Calculated properties

1. tetragonal Nb4N3 (space group I4/mmm), Al in solid solution, chemical potentials bounded by the elemental phases or spontaneous vacancy formation, competing compounds not considered: optB86b-vdW on r2SCAN geometries (remark: the same calculation in r2SCAN missed its lab check) Q (V_Nb mechanism, equilibrium, Nb-rich, from the most stable site) 5.23 eV, equilibrium activation energy for diffusion by the Nb vacancy mechanism, relative to its most stable site (N-rich limit) 3.22 eV
2. gas-phase ion-pair formation e⁻ + Mn(allyl) → Mn⁺ + allyl⁻ + e⁻: ωB97M-V//ωB97X-D3(BJ) (remark: not checked against measurements) thermochemical threshold at 0 K 7.94 eV
3. Si(111):H, one H on each top Si atom, after substituting I for 5.2 H per nm², surface unit cell of 1.15 nm²: rev-vdW-DF2//r2SCAN+rVV10 (remark: r2SCAN+rVV10 missed its lab check on level shifts) vacuum level shift relative to the unmodified surface, referenced to the electrostatic potential deep in the slab 0.35 eV
4. gaseous OsO3F2, name: difluorotrioxoosmium: ωB97M-V//ωB97X-D3(BJ) (remark: not checked against measurements) vertical electron affinity (VEA) 3.94 eV, adiabatic electron affinity (AEA) 4.18 eV
5. the gas-phase reaction ScI2 → ScI + I: a collision-limit estimate on ωB97M-V//PBE0-D3(BJ) (remark: not checked against measurements; spin-contaminated; a ground state's spin is unsure) upper-limit estimate of log10(k∞ / s⁻¹) at T = 200 °C -23.1, upper-limit estimate of log10(k∞ / s⁻¹) at T = 300 °C -16.4, upper-limit estimate of log10(k∞ / s⁻¹) at T = 400 °C -11.8
6. gas-phase dissociative electron attachment e⁻ + MoCp2F2 → MoCpF2 + Cp⁻: B2GP-PLYP-D3(BJ)//ωB97X-D3(BJ) (remark: not checked against measurements; a ground state's spin is unsure) thermochemical threshold at 0 K 1.08 eV
7. non-crystalline InGaZnO4, O atom (bonded to 3 In and 1 Zn; 2.61 Å from the defect) at an O vacancy holding two H (charge +2; as one H on metal and a hydroxyl; the missing O was bonded to 3 In and 1 Zn; nearest metals Zn at 1.7 Å, In at 2.2 Å, In at 2.3 Å, In at 2.5 Å and Zn at 3.0 Å): r²SCAN (remark: such values missed their lab check; a learned potential made the glass) ¹⁷O quadrupole coupling C_Q (eQV_zz/h) 1.40 MHz, quadrupole asymmetry parameter η 0.11
8. WCl5 + (CH3)3CNH2 → W((CH3)3CNH)Cl4 + HCl (protonolysis, gas phase): PW6B95-D3(BJ)//ωB97X-D3(BJ) (remark: the same calculation in ωB97M-V missed its lab check on transition metals' reaction enthalpies; strong spin-orbit coupling is left out) molar reaction enthalpy ΔrH at T = 298 K -28.5 kJ mol⁻¹
9. bare (0001) face of ruthenium, trichloro(cyclopentadienyl)hafnium adsorbed on a full inhibitor layer of acetic acid (bound by AcOH → C2H3O2* + ½ H2; 7.6 per nm²), less one molecule per cell,, 1.57 nm² periodic slab, gas held at 10 Pa: transition-state theory on optB88-vdW//r2SCAN+rVV10 (remark: not checked against measurements; with estimated vibrations) log10 θeq of the intact molecule at 250 °C, neglecting reactions -9.3
10. polar orthorhombic (Pca21) ZrO2 with N on 3.12% of the anion sites and compensating vacancies on 1.56% of the O sites, (111) film at 0% biaxial strain, Zr32O61N2 cell, single domain, axis 1 the long one and 3 along the polarization as counted from fluorite: r2SCAN+rVV10 (remark: not checked against measurements) elastic stiffness C44 82 GPa, elastic stiffness C55 84 GPa, elastic stiffness C66 115 GPa
11. the gas-phase reaction CoCp(CO)2 + Si(NH2)4 → Co(NHSi(NH2)3)(CO)2 + CpH, second reactant: a molecular model of an amino group; surface modeled: silicon nitride: transition-state theory with Eckart tunneling on r2SCAN-D4//ωB97X-D3(BJ) (remark: not checked against measurements; another of the model's groups binds in the highest saddle, which may lie too low; needs a change of spin, so may be far slower) log10 of the high-pressure-limit rate constant (cm³ molecule⁻¹ s⁻¹) for the triplet pathway at 100 °C -35.1, log10 of the high-pressure-limit rate constant (cm³ molecule⁻¹ s⁻¹) for the triplet pathway at 200 °C -30.7, log10 of the high-pressure-limit rate constant (cm³ molecule⁻¹ s⁻¹) for the triplet pathway at 300 °C -27.8, log10 of the high-pressure-limit rate constant (cm³ molecule⁻¹ s⁻¹) for the triplet pathway at 400 °C -25.7
12. Ti substituting for Si at the coincidence interface of C54 TiSi2(001) with bcc Ta(110), one antisite atom per 1.18 nm², matched at 6:15 surface cells, rotated by 10.7°, Ta strained by 1.6% and 0.2%, with a the shortest axis and c the longest: RPBE (remark: the same calculation in r2SCAN missed its lab check; an idealized interface, with no sites tried inside the Ta; the conductor would break within itself first) Rice–Wang change in the work of separation per antisite atom on the TiSi2 fracture surface (negative if embrittling) 0.07 eV